DFT results

Q: What does r2SCAN ΔSCF on r2SCAN+rVV10 geometries give for an O atom (in C9H24HfN3O3; bonded to H and O) of the adsorbed product of the step O-Hf(NEtMe)3* + O3 → O-Hf(NEtMe)2(NMeCHMe-OOOH)* (earlier: Hf(NEtMe)4 binds at O-H and loses NEtMe as HNEtMe) on α-cristobalite SiO2(101) with 4.9 single silanols per nm² (coverage 0.61 per nm²) (remark: its lab check passed, but had no case like this; the product may have lower forms; less sure, as electrons probably drifted into a level that the hole pulls down)?
A: The core-level O 1s binding energy (from the vacuum level of the adsorbate-free surface, calibrated to one measured line) is 539.70 eV, the core-level O 1s binding-energy shift (relative to the substrate's own line) is 1.73 eV and the final-state (screening) part of the O 1s shift (relative to the substrate's own line) is -0.35 eV.

Task: estimate the PBEsol ΔSCF on r2SCAN+rVV10 geometries result for a surface O atom (bonded to Ga and In, and to Al of the adsorbate; 0.1 Å below the adsorbate-free surface's top heavy atom) beside intact adsorbed AlMe3 on clean amorphous InGaZnO4 surface (surface coverage 0.86 nm⁻²) (remark: its lab check passed, but had no case like this; one small patch, and a learned potential made the glass; at best metastable, as a reacted form is lower).
Answer: core-level O 1s binding energy (from the vacuum level of the adsorbate-free surface, calibrated to one measured line) 536.61 eV and core-level O 1s binding-energy shift (relative to the substrate's own line) 0.52 eV

Task: estimate the PBEsol ΔSCF on r2SCAN+rVV10 geometries result for an O atom (in C6H15O3Si; bonded to C and Si) of the adsorbed product of the step O-H* + Si(OEt)4 → O-Si(OEt)3* + EtOH on surface-hydroxylated m-HfO2(-111) (2.3 OH_t and 2.3 OH_br per nm²) (surface coverage 0.76 nm⁻²) (remark: its lab check passed, but had no case like this; the product may have lower forms).
Answer: core-level O 1s binding energy (from the vacuum level of the adsorbate-free surface, calibrated to one measured line) 536.53 eV and core-level O 1s binding-energy shift (relative to the substrate's own line) 1.18 eV

Task: estimate the r2SCAN ΔSCF on r2SCAN+rVV10 geometries result for an O atom (bonded to C, and to Al of the surface; one of 3 alike) of intact adsorbed W(CO)6 on clean α-Al2O3(0001) surface (surface coverage 0.73 nm⁻²) (remark: its lab check passed, but had no case like this; less sure, as electrons probably drifted into a level that the hole pulls down).
Answer: core-level O 1s binding energy (from the vacuum level of the adsorbate-free surface, calibrated to one measured line) 540.71 eV, core-level O 1s binding-energy shift (relative to the substrate's own line) 5.38 eV and final-state (screening) part of the O 1s shift (relative to the substrate's own line) -0.26 eV

Q: What does PBEsol ΔSCF on r2SCAN geometries give for an O atom (bonded to 2 Si at 1.61 to 1.62 Å with an angle of 169°; 4.9 Å into the amorphous SiO2 from the electrode's outer plane) in a stack of SiO2 (amorphous) between the (111) faces of two platinum electrodes (remark: atoms' shifts narrowly missed their lab check; one small model of the interface; the stack has a lower, rebuilt form; the oxide's binding energies are probably too high)?
A: The core-level O 1s binding energy (from the Fermi level, calibrated to one measured line) is 532.31 eV.